HSE gives orthorhombic CsCaThF7 in Amm2 a calculated Eg of 7.86 eV. DD-RSH-CAM gives calcite-type AlBO3 in R-3c a calculated Eg of 10.30 eV.